DFT results

Crystal; Symmetry; System; Method; Remark; Result
CH3C(C)C/Ni(111); -; -; rev-vdW-DF2; -; "shortest C-Ni distance (adsorbate C, surface Ni) 1.83 angstrom; longest C-C bond length in the adsorbate 1.50 angstrom; carbon–hydrogen bond length in the adsorbate 1.10 angstrom"
Mo3Al; #223; aluminum atoms randomly occupying molybdenum lattice sites, 12.0 per 100 lattice sites, or 16% of the Mo sites, atoms at rest, averaged over directions; LDA + Kubo-Greenwood on PBEsol geometries; not checked against measurements; "residual resistivity ρ0 147 μΩ·cm; specific residual resistivity of the defects ρ0/c 12 μΩ cm per % of sites"
non-crystalline SiO2 with 4.1 surface OH groups per square nanometer; -; "reaction O-H* + Hf(NO3)4 → O-Hf(NO3)3* + HNO3 at a full inhibitor layer of (dimethylamino)trimethylsilane (bound by SiMe3(NMe2) + H* → SiC3H9* + C2H7N; 2.8 per nm²), less one molecule per cell,, 1.45 nm² cell, gas at 10 Pa"; transition-state theory on optB88-vdW//r2SCAN+rVV10; "not checked against measurements; one patch of a glass that a learned potential made; the slab has a lower form; with estimated vibrations"; "log10(net TOF / s⁻¹) at 150 °C, without competing reactions 2.8; log10(net TOF / s⁻¹) at 250 °C, without competing reactions 2.8; log10(net TOF / s⁻¹) at 350 °C, without competing reactions 2.7"
the reaction Ir(MeCp)(chd)* → Ir(cyclo[CH2CHCHCHCHCH])(MeCp)* + H* on Ir(111) precovered with 3.7 NH per nm²; -; 1.61 nm² cell, chd: 1,3-cyclohexadiene; harmonic transition-state theory on RPBE//rev-vdW-DF2; "the barrier may be too high, as the path starts above the reactants' lowest state; the layer rearranges into a higher form than its reference, and a lower one may exist; the search may have missed a lower arrangement of the layer; may be too fast, as any rise to the separated fragments isn't counted; the reactant is unbound in this method, so this means little"; "log10 of the forward rate constant in s⁻¹ at 200 °C -3.3; log10 of the forward rate constant in s⁻¹ at 300 °C -0.6; log10 of the forward rate constant in s⁻¹ at 400 °C 1.4"
4-atom W cluster on bare Ti-terminated TiN(111); -; lowest form found, unreacted with the surface; r2SCAN+rVV10; "this method missed its lab check; the program warned about an electronic state; the slab's magnetism may be an artefact"; "energy released per atom when isolated adatoms aggregate into the cluster (positive if exothermic) 1.29 eV; ΔE for detaching one adatom to infinite separation on the surface 1.95 eV; E/atom above the bulk metal 1.66 eV; binding energy per atom relative to free atoms (positive = bound) 6.69 eV; energy to split into supported clusters of 2 and 2 atoms 1.90 eV"
amorphous In-Ga-Zn oxide (In:Ga:Zn = 2:1:2); -; "O atom (neighbours Ga at 1.86 Å (which has 5 O), Zn at 1.96 Å (4 O), In at 2.02 Å (5 O); 2.5 Å from the defect) at interstitial H (charge -1; as H on metal; nearest metals Zn at 1.7 Å, Zn at 1.7 Å, In at 2.7 Å, In at 3.2 Å and Zn at 3.4 Å)"; LAK ΔSCF on r2SCAN geometries; "not checked against measurements; a learned potential made the glass; usually not the lowest form at this charge; without the cell's charged background, about 0.2 eV higher per unit of positive charge"; O 1s BE shift vs. mean O BE of the defect-free film -0.86 eV
uncovered (111) face of rhodium; -; "surface Rh atom (bonded to 9 Rh, and to S of the adsorbate; 0.1 Å above the adsorbate-free surface's top heavy atom; one of 3 alike) beside reacted COS (split into CO (on Rh) and S (on Rh)), coverage 1.01 per nm²"; r2SCAN ΔSCF on r2SCAN+rVV10 geometries; "its lab check passed, but had no case like this; other products may be lower"; "Rh 3d5/2 BE (vs. EF, one-point calibration to experiment) 307.09 eV; Rh 3d5/2 chemical shift referenced to the substrate's own Rh 3d5/2 line -0.13 eV; initial-state contribution to the Rh 3d5/2 core-level shift relative to the substrate peak -0.28 eV; final-state term of ΔEB(Rh 3d5/2) relative to the substrate peak 0.15 eV"
dissociation of adsorbed CH3I into adsorbed CH3 and I on the Al/Co-terminated CoAl(110) surface; -; -; RPBE//rev-vdW-DF2; the program warned about an electronic state; "reaction barrier measured from the adsorbed reactant 0.45 eV; transition-state energy referenced to the vapor-phase reactant 0.16 eV"
gaseous Bi(NH2)3; -; name: triamidobismuth; binary-encounter-Bethe (BEB) theory on Hartree-Fock orbitals with an ωB97M-V threshold; not checked against measurements; "total EI cross section (10 eV) 0.289 Å²; total EI cross section (12 eV) 0.904 Å²; total EI cross section (15 eV) 2.39 Å²; total EI cross section (20 eV) 4.97 Å²; total EI cross section (30 eV) 8.66 Å²; total EI cross section (50 eV) 11.7 Å²"
gaseous TeO2F; -; name: fluorodioxotellurium; r2SCAN-D4//ωB97X-D3(BJ); this method's mean absolute error is over its lab check's limit; EA_adiab 4.18 eV
elementary step SiI* + H* → HI* + Si* on NiSi2(111) with Si termination; -; -; harmonic transition-state theory on optB88-vdW//rev-vdW-DF2; the same calculation in rev-vdW-DF2 missed its lab check on barriers; "log10 of the forward rate constant in s⁻¹ at 200 °C, per site at unit coverages 3.2; log10 of the forward rate constant in s⁻¹ at 300 °C, per site at unit coverages 4.8; log10 of the forward rate constant in s⁻¹ at 400 °C, per site at unit coverages 6.0; log10 of the site-normalized backward rate constant in s⁻¹ at unit coverages, 300 °C 12.5"
zinc-blende AlAs; #216; Ru substitutional on Al, charge +1, no free-carrier scattering, 1e20 defects/cm³; r2SCAN + T-matrix and Boltzmann transport; "this method missed its lab check on dopants that give free carriers; the defect's scattering is probably a little low"; "lattice thermal conductivity at room temperature with a boundary scattering length of 20 nm 7.56 W/(m·K); lattice thermal conductivity at room temperature with a boundary scattering length of 100 nm 16.7 W/(m·K); lattice thermal conductivity at room temperature with a boundary scattering length of 1000 nm 30.6 W/(m·K)"